Computed values

- amorphous InGaZnO_x (In/Ga/Zn molar ratio 5/1/3), O atom (of a hydroxyl; neighbours Zn at 2.02 Å (which has 5 O), In at 2.17 Å (5 O), In at 2.54 Å (6 O); H at 1.007 Å; 1.01 Å from the defect) at interstitial H (charge -1; as a hydroxyl; nearest metals Zn at 2.3 Å, In at 2.6 Å, Ga at 2.8 Å, In at 2.9 Å and Zn at 3.0 Å): r2SCAN ΔSCF (remark: a learned potential made the glass; it may ionize in a larger cell; metals trap two of the electrons, and in HSE06 such forms are almost never as stable as charge +1; without the cell's charged background, about 0.2 eV higher per unit of positive charge) core-level O 1s binding-energy shift (relative to its element's mean in the defect-free film) 0.98 eV